Computed values

When NiV2O6 (C2/m) is calculated with HSE, the magnetic moment is 0.22 Bohr magnetons per atom.

When CoPt8 (I4/mmm) (at 5 GPa) is calculated with HSEsol, the magnetic moment is 0.50 Bohr magnetons per atom.

We ran r²SCAN+SOC on gadolinium fluorosulfide (GdSF) (#129) and found that its magnetic moment is 2.33 Bohr magnetons per atom.

We ran HSE on Pt2MoSe4Te2 (#164) and found that its magnetic moment is 0.28 Bohr magnetons per atom.

We ran WC on Ni7Ge (Fm-3m) (+3.6% biaxial strain in the (001) plane) and found that its magnetic moment is 0.30 Bohr magnetons per atom.

We ran GGA-PBEsol on Ga2FeTe4 (#111) (remark: not the ground state) and found that its magnetic moment is 0.56 Bohr magnetons per atom.

When tetranickel nitride (Ni4N) (#221) (-1.6% biaxial strain in the (001) plane) is calculated with r²SCAN, the magnetic moment is 0.37 Bohr magnetons per atom.

When manganese telluride (MnTe) (#136) is calculated with HSE03 (remark: not the ground state), the magnetic moment is 2.50 Bohr magnetons per atom.

When Ir8Mn (#139) is calculated with MS-PBEl, the magnetic moment is 0.17 Bohr magnetons per atom.

When Pt3FeB2 (#42) (on the lattice of FeNi3B2) is calculated with GGA-PBEsol, the magnetic moment is 0.06 Bohr magnetons per atom.

We ran HSE on Ce6Ga2ON (Fm-3m) and found that its magnetic moment is 0.63 Bohr magnetons per atom.

We ran GGA-PBEsol on IrAgNiCo (#25) and found that its magnetic moment is 0.65 Bohr magnetons per atom.

When CuAu-I-type PdMn (+3% uniaxial strain along [001]) is calculated with LDA, the magnetic moment is 0.00 Bohr magnetons per atom.

We ran HSE on Mn4Fe2Si3Ge3 (Imm2) and found that its magnetic moment is 1.52 Bohr magnetons per atom.

When CrC4 (P4/mnc) is calculated with r²SCAN, the magnetic moment is 0.54 Bohr magnetons per atom.

We ran PBEsol+SOC on LiFeTi2O6 (R3) (remark: not the ground state) and found that its magnetic moment is 0.50 Bohr magnetons per atom.